DFT results

hybrid DFT (HSE06) gives Cu2 Ge1 Pd3 [Cmmm, no. 65] (-2% [010] uniaxial strain) a volume of 14 Å³ per atom.
rev-vdW-DF2 predicts that Ag1 Cd1 Cu1 S2 Sn1 Te2 [C2, no. 5] has a volume of 28 Å³ per atom.